r²SCAN predicts that a Zn atom (bonded to 4 O; 2.50 Å from the defect) at interstitial H (charge -1; as H on metal; nearest metals Zn at 1.7 Å, In at 1.9 Å, Zn at 2.5 Å, Ga at 3.0 Å and In at 3.1 Å) in amorphous In-Ga-Zn-O (In:Ga:Zn = 3:1:1) (remark: not checked against measurements; a learned potential made the glass; usually not the lowest form at this charge; without the cell's charged background, about 0.2 eV higher per unit of positive charge; with the core hole its sign may differ) has an initial-state Zn 1s binding-energy shift (relative to its element's mean in the defect-free film) of 0.07 eV and an initial-state Zn 1s binding-energy shift (relative to the same atom without the defect) of 0.04 eV.

r²SCAN gives a Zn atom (bonded to 4 O; 3.66 Å from the defect) at an O vacancy (charge +2; the missing O was bonded to 2 Ga and 1 Zn; nearest metals Zn at 2.7 Å, Ga at 2.7 Å, Ga at 3.1 Å, Zn at 3.7 Å and Ga at 3.8 Å) in gallium zinc oxide (amorphous, 1 Ga per 1 Zn) (remark: not checked against measurements; a learned potential made the glass; without the cell's charged background, about 0.2 eV higher per unit of positive charge; with the core hole its sign may differ) an initial-state Zn 1s binding-energy shift (relative to its element's mean in the defect-free film) of 0.12 eV and an initial-state Zn 1s binding-energy shift (relative to the same atom without the defect) of -0.06 eV.

r²SCAN gives a Zn atom (bonded to 4 O; 2.34 Å from the defect) at interstitial H (charge -1; as a hydroxyl; nearest metals Zn at 2.3 Å, In at 2.5 Å, In at 2.8 Å, Zn at 2.8 Å and Ga at 3.1 Å) in amorphous In-Ga-Zn-O (In:Ga:Zn = 1:1:2) (remark: not checked against measurements; a learned potential made the glass; it may ionize in a larger cell; metals trap two of the electrons, and in HSE06 such forms are almost never as stable as charge +1; includes a lasting rearrangement of the glass; without the cell's charged background, about 0.2 eV higher per unit of positive charge; with the core hole its sign may differ) an initial-state Zn 1s binding-energy shift (relative to its element's mean in the defect-free film) of -0.10 eV and an initial-state Zn 1s binding-energy shift (relative to the same atom without the defect) of 0.24 eV.

r²SCAN gives a Zn atom (bonded to 3 O and 1 H; to 4 O without the defect; 1.76 Å from the defect) at an O vacancy holding one H (charge +1; as H on metal; the missing O was bonded to 2 In, 1 Ga and 1 Zn; nearest metals Ga at 1.6 Å, Zn at 2.0 Å, In at 2.2 Å, In at 2.6 Å and Zn at 3.3 Å) in non-crystalline InGaZnO4 formed by cooling at 3 kelvin per picosecond (remark: not checked against measurements; a learned potential made the glass; without the cell's charged background, about 0.2 eV higher per unit of positive charge; with the core hole its sign may differ) an initial-state Zn 1s binding-energy shift (relative to its element's mean in the defect-free film) of 1.03 eV and an initial-state Zn 1s binding-energy shift (relative to the same atom without the defect) of 0.91 eV.

r²SCAN predicts that a Zn atom (bonded to 4 O; 3.39 Å from the defect) at an O vacancy (charge 0; the missing O was bonded to 2 Ga and 2 Zn; nearest metals Ga at 1.4 Å, Ga at 1.6 Å, Zn at 2.1 Å, Zn at 2.5 Å and Zn at 3.3 Å) in amorphous In-Ga-Zn-O (In:Ga:Zn = 1:3:6) (remark: not checked against measurements; a learned potential made the glass; with the core hole its sign may differ) has an initial-state Zn 1s binding-energy shift (relative to its element's mean in the defect-free film) of -0.10 eV and an initial-state Zn 1s binding-energy shift (relative to the same atom without the defect) of -0.07 eV.

r²SCAN predicts that a Zn atom (bonded to 4 O; 3.98 Å from the defect) at an O vacancy holding one H (charge +1; as H on metal; the missing O was bonded to 3 In; nearest metals In at 2.0 Å, In at 2.1 Å, In at 2.8 Å, In at 3.3 Å and In at 3.7 Å) in indium zinc oxide (amorphous, 2 In per 1 Zn) (remark: not checked against measurements; a learned potential made the glass; without the cell's charged background, about 0.2 eV higher per unit of positive charge; with the core hole its sign may differ) has an initial-state Zn 1s binding-energy shift (relative to its element's mean in the defect-free film) of 0.35 eV and an initial-state Zn 1s binding-energy shift (relative to the same atom without the defect) of 0.23 eV.

r²SCAN predicts that a Zn atom (bonded to 4 O; 3.65 Å from the defect) at an O vacancy holding one H (charge +1; as H on metal; the missing O was bonded to 2 In, 1 Ga and 1 Zn; nearest metals In at 2.1 Å, In at 2.3 Å, Ga at 2.3 Å, Zn at 3.0 Å and Zn at 3.4 Å) in amorphous In-Ga-Zn-O (In:Ga:Zn = 2:1:3) (remark: not checked against measurements; a learned potential made the glass; without the cell's charged background, about 0.2 eV higher per unit of positive charge; with the core hole its sign may differ) has an initial-state Zn 1s binding-energy shift (relative to its element's mean in the defect-free film) of 0.33 eV and an initial-state Zn 1s binding-energy shift (relative to the same atom without the defect) of 0.10 eV.

r²SCAN predicts that a Zn atom (bonded to 4 O; 3.00 Å from the defect) at an O vacancy (charge +2; the missing O was bonded to 3 Ga; nearest metals Ga at 2.4 Å, Ga at 2.5 Å, Ga at 2.6 Å, Ga at 2.8 Å and Zn at 3.0 Å) in gallium zinc oxide (amorphous, 2 Ga per 1 Zn) (remark: not checked against measurements; a learned potential made the glass; includes a lasting rearrangement of the glass; without the cell's charged background, about 0.2 eV higher per unit of positive charge; with the core hole its sign may differ) has an initial-state Zn 1s binding-energy shift (relative to its element's mean in the defect-free film) of -0.26 eV and an initial-state Zn 1s binding-energy shift (relative to the same atom without the defect) of -0.06 eV.

r²SCAN gives a Zn atom (neighbours O at 2.01, 2.02, 2.06 and 2.23 Å; H at 1.78 Å; nearest metal In at 2.97 Å; 1.78 Å from the defect) at interstitial H (charge -1; as H on metal; nearest metals Zn at 1.8 Å, In at 1.9 Å, Ga at 2.7 Å, In at 3.2 Å and Ga at 3.2 Å) in amorphous In-Ga-Zn oxide (In:Ga:Zn = 1:3:2) (remark: not checked against measurements; a learned potential made the glass; usually not the lowest form at this charge; without the cell's charged background, about 0.2 eV higher per unit of positive charge; with the core hole its sign may differ) an initial-state Zn 1s binding-energy shift (relative to its element's mean in the defect-free film) of -0.05 eV and an initial-state Zn 1s binding-energy shift (relative to the same atom without the defect) of 0.32 eV.

r²SCAN gives a Zn atom (neighbours O at 1.92, 1.94 and 1.96 Å; H at 1.70 Å; nearest metal Ga at 2.95 Å; 1.7 Å from the defect) at an O vacancy holding one H (charge -1; as H on metal; the missing O was bonded to 2 In and 1 Zn; nearest metals In at 1.7 Å, In at 2.1 Å, Zn at 2.1 Å, In at 3.4 Å and In at 3.5 Å) in amorphous In-Ga-Zn oxide (In:Ga:Zn = 4:2:3) (remark: not checked against measurements; a learned potential made the glass; metals trap two of the electrons, and in HSE06 such forms are almost never as stable as charge +1; without the cell's charged background, about 0.2 eV higher per unit of positive charge; with the core hole its sign may differ) an initial-state Zn 1s binding-energy shift (relative to its element's mean in the defect-free film) of 0.16 eV and an initial-state Zn 1s binding-energy shift (relative to the same atom without the defect) of 0.56 eV.

r²SCAN gives a Zn atom (bonded to 4 O; 3.94 Å from the defect) at interstitial H (charge +1; as a hydroxyl; nearest metals Zn at 2.3 Å, Zn at 2.4 Å, Ga at 2.5 Å, Zn at 2.5 Å and Zn at 2.6 Å) in gallium zinc oxide (amorphous, 1 Ga per 2 Zn) (remark: not checked against measurements; a learned potential made the glass; without the cell's charged background, about 0.2 eV higher per unit of positive charge; with the core hole its sign may differ) an initial-state Zn 1s binding-energy shift (relative to its element's mean in the defect-free film) of -0.06 eV and an initial-state Zn 1s binding-energy shift (relative to the same atom without the defect) of 0.12 eV.

r²SCAN predicts that a Zn atom (bonded to 4 O; 3.36 Å from the defect) at an O vacancy (charge +2; the missing O was bonded to 2 In and 2 Zn; nearest metals Zn at 2.0 Å, Zn at 2.4 Å, In at 2.4 Å, In at 2.7 Å and Zn at 3.0 Å) in amorphous In-Ga-Zn-O (In:Ga:Zn = 5:1:6) (remark: not checked against measurements; a learned potential made the glass; without the cell's charged background, about 0.2 eV higher per unit of positive charge; with the core hole its sign may differ) has an initial-state Zn 1s binding-energy shift (relative to its element's mean in the defect-free film) of 0.26 eV and an initial-state Zn 1s binding-energy shift (relative to the same atom without the defect) of 0.34 eV.

r²SCAN gives a Zn atom (with a share of the trapped electrons; neighbours O at 2.00, 2.00 and 2.02 Å; nearest metal In at 2.85 Å; 1.43 Å from the defect) at an O vacancy (charge 0; the missing O was bonded to 2 In, 1 Ga and 1 Zn; nearest metals Zn at 1.4 Å, In at 2.3 Å, In at 2.4 Å, Ga at 2.4 Å and Zn at 3.5 Å) in amorphous In-Ga-Zn oxide (In:Ga:Zn = 2:1:1) (remark: not checked against measurements; a learned potential made the glass; it may ionize in a larger cell; with the core hole its sign may differ) an initial-state Zn 1s binding-energy shift (relative to its element's mean in the defect-free film) of 0.86 eV and an initial-state Zn 1s binding-energy shift (relative to the same atom without the defect) of 1.14 eV.

r²SCAN gives a Zn atom (bonded to 4 O; 3.74 Å from the defect) at an O vacancy holding one H (charge -1; as H on metal; the missing O was bonded to 1 Ga and 2 Zn; nearest metals Zn at 1.6 Å, Zn at 1.7 Å, Zn at 2.1 Å, Zn at 2.2 Å and Zn at 3.3 Å) in amorphous In-Ga-Zn-O (In:Ga:Zn = 1:1:4) (remark: not checked against measurements; a learned potential made the glass; it may ionize in a larger cell; metals trap two of the electrons, and in HSE06 such forms are almost never as stable as charge +1; includes a lasting rearrangement of the glass; without the cell's charged background, about 0.2 eV higher per unit of positive charge; with the core hole its sign may differ) an initial-state Zn 1s binding-energy shift (relative to its element's mean in the defect-free film) of -0.07 eV and an initial-state Zn 1s binding-energy shift (relative to the same atom without the defect) of 0.00 eV.

r²SCAN gives a Zn atom (bonded to 4 O; to 5 O without the defect; 3.71 Å from the defect) at interstitial H (charge -1; as H on metal; nearest metals In at 1.8 Å, Zn at 1.9 Å, In at 2.3 Å, Ga at 2.5 Å and Zn at 3.4 Å) in amorphous In-Ga-Zn-O (In:Ga:Zn = 5:1:3) (remark: not checked against measurements; a learned potential made the glass; usually not the lowest form at this charge; without the cell's charged background, about 0.2 eV higher per unit of positive charge; with the core hole its sign may differ) an initial-state Zn 1s binding-energy shift (relative to its element's mean in the defect-free film) of -0.10 eV and an initial-state Zn 1s binding-energy shift (relative to the same atom without the defect) of 0.17 eV.

r²SCAN gives a Zn atom (bonded to 4 O; 3.46 Å from the defect) at an O vacancy holding one H (charge +1; as H on metal; the missing O was bonded to 2 In and 1 Zn; nearest metals Zn at 1.9 Å, In at 1.9 Å, In at 2.1 Å, Zn at 3.4 Å and Zn at 3.5 Å) in amorphous In-Zn oxide (In:Zn = 1:1) (remark: not checked against measurements; a learned potential made the glass; without the cell's charged background, about 0.2 eV higher per unit of positive charge; with the core hole its sign may differ) an initial-state Zn 1s binding-energy shift (relative to its element's mean in the defect-free film) of -0.08 eV and an initial-state Zn 1s binding-energy shift (relative to the same atom without the defect) of 0.10 eV.